SrAgSi$_3$ (I4mm, tetragonal) was studied in PET-MAD-S 1.6 (machine-learned potential) (remark: without LO-TO splitting), where its highest Γ-point phonon frequency equals 349 cm-1.
Within hybrid DFT (HSE06), CsOsF$_6$ (R$\bar{3}$, rhombohedral) (+3% uniaxial strain along [1-100], other dimensions held) is found to have a max. atomic spin moment m$_s$ of 1.728 μB, an elastic strain energy of 0.743 meV per atom and a uniaxial stress (tension positive) of 0.448 GPa.